product complex (PC) for the silylation AlCl3(g) + SiH4(g) → Al(SiH3)Cl2(g) + HCl(g), singlet spin state | ωB97X-D3(BJ) | H-Cl distance (bond that the reaction forms): 1.29 Å | H-Cl Mayer bond order (bond that the reaction forms): 0.93
an antiparallel bilayer of PtSe2 in AbC AcB stacking, sites lettered from the bottom, anions in capitals, doped by two symmetric gates, carriers at 300 K, atoms held fixed, steps are vacuum above minus below, each extrapolated to the plane midway between the outermost atoms | rev-vdW-DF2 with spin-orbit coupling (remark: the same calculation in r2SCAN+rVV10 missed its lab check) | electrostatic potential step with 3×10¹³ electrons per cm²: 75.4 mV
3C-SiC in F-43m, cubic, defect pair of B substituting for C and P substituting for Si, most stable geometry for each charge state | HSE06 (remark: not checked against measurements) | transition level above valence band (+1/0): 0.19 eV | pressure coefficient of the transition level's height above the valence band (+1/0): 1 meV/GPa | pressure coefficient of the transition level's depth below the conduction band (+1/0): -4 meV/GPa
C1 W1 in P-6m2, hexagonal, Co diffusing by the vacancy mechanism, on the C sublattice, in a pair with one C vacancy | r2SCAN (remark: this method missed its lab check) | activation energy of diffusion at a fixed vacancy concentration: 2.57 eV
Ba-Mo co-doped m-ZrO2 (P21/c), 6.25 cat% Ba and 6.25 cat% Mo, zero stress, one Zr28Ba2Mo2O64 special quasirandom structure (SQS) | HSE06 (remark: not checked against measurements; the monoclinic phase is strongly distorted) | mean optical permittivity: 4.54
the gas-phase dissociation Ag(Me-amd) → Ag + Me-amd, Me-amd: N,N'-dimethylacetamidinato | r2SCAN-D4//ωB97X-D3(BJ) (remark: not checked against measurements) | bond dissociation energy at 0 K: 1.78 eV
the gas-phase reaction Sn(NEt2)4 → Sn(NHEt)(NEt2)3 + C2H4 | transition-state theory on PBE0-D3(BJ) (remark: not checked against measurements) | log10 of the high-pressure rate constant in s⁻¹ (200 °C): -14.8 | log10 of the high-pressure rate constant in s⁻¹ (300 °C): -9.8 | log10 of the high-pressure rate constant in s⁻¹ (400 °C): -6.4
the gas-phase ion-pair formation e⁻ + BO → B⁺ + O⁻ + e⁻ | CCSD(T)//ωB97X-D3(BJ) (remark: not checked against measurements) | thermochemical threshold energy at 0 K: 15.04 eV